First-principles data

PBEsol on r2SCAN geometries run on titanium disilicide in No. 63, Hf dissolved, rich limits set by the pure elements or spontaneous vacancies, ignoring other compounds (remark: the same calculation in r2SCAN missed its lab check) finished: equilibrium activation energy Q for diffusion via Ti vacancies in the Ti-rich limit, measured from its lowest-energy site = 8.69 eV, activation energy for Ti-vacancy-mediated diffusion at equilibrium under Si-rich conditions, referenced to the most stable site = 6.61 eV
PBEsol on r2SCAN geometries run on titanium monosilicide in No. 62, Zr dissolved, rich limits set by the pure elements or spontaneous vacancies, ignoring other compounds (remark: the same calculation in r2SCAN missed its lab check) finished: equilibrium activation energy Q for diffusion via Ti vacancies in the Ti-rich limit, measured from its lowest-energy site = 6.92 eV, activation energy for Ti-vacancy-mediated diffusion at equilibrium under Si-rich conditions, referenced to the most stable site = 5.21 eV
RPBE on r2SCAN geometries run on RuTi in No. 221, Li dissolved, rich limits set by the pure elements or spontaneous vacancies, ignoring other compounds (remark: the same calculation in r2SCAN missed its lab check; may not be converged with the cell's size; this route is in doubt) finished: activation energy for Ti-vacancy-mediated diffusion at equilibrium under Ru-rich conditions, referenced to the most stable site = 4.77 eV, equilibrium activation energy Q for diffusion via Ti vacancies in the Ti-rich limit, measured from its lowest-energy site = 7.37 eV